According to HSE, orthorhombic BiLiRb₂ (#63) has a computed band gap of 0.8 eV.

According to HSE, trigonal AlGaN₂ (#156) ((10-10) in-plane biaxial strain of +1.2%) has a computed band gap of 4.0 eV.

Experiment gives GaAs0.25Sb0.75 (alloy, F-43m) a band gap of 0.68 eV (polycrystal, 300 K, optical). According to GGA-PBEsol, Ga4AsSb3 (P3m1) has a computed band gap of 0.0 eV.

In experiments on SiO2 (phase not stated), the band gap is 9.0 eV (300 K). According to DD-r2SCANH, orthorhombic silica (#72) has a computed band gap of 10.3 eV.

According to HSE, tetragonal RbCl₂ (#139) has a computed band gap of 3.5 eV.

At the AM05 level, Al4Sb3As (R-3m) (at 6 GPa) shows a computed band gap of 0.0 eV.

According to PBEsol+D3, orthorhombic Al₃GaIn₂As₆ (#21) has a computed band gap of 0.9 eV.

At the r²SCAN level, SnHgS2 (P3m1) (+1.5% uniaxial strain along [11-20], other dimensions held) (remark: doubtful: it relaxed to a cell whose proportions differ from the given one's by over 8%) shows a computed band gap of 0.3 eV.

According to HSE, orthorhombic Zn₄ScCa (#47) ((001) in-plane biaxial strain of +1%) has a computed band gap of 0.0 eV.

At the PBEsol+DMFT level, tetragonal CoPt₂Ni (#123) shows a computed band gap of 0.0 eV.

According to HSE, Sn2Sb2Se5 (Cm) has a computed band gap of 0.0 eV.

At the HSE level, cubic Sc₆Mg₂N (#225) shows a computed band gap of 0.0 eV.

According to HSE, Ti4SiSn (C2/m) has a computed band gap of 0.0 eV.

According to DD-PBE0, HfAuGa (F-43m) has a computed band gap of 0.8 eV.

At the GGA-PBEsol level, trigonal PbCaSeO₆ (#149) shows a computed band gap of 1.6 eV.

According to HSE, rhombohedral Al₃CoTa₂ (#166) (at a pressure of 2.5 GPa) has a computed band gap of 0.0 eV.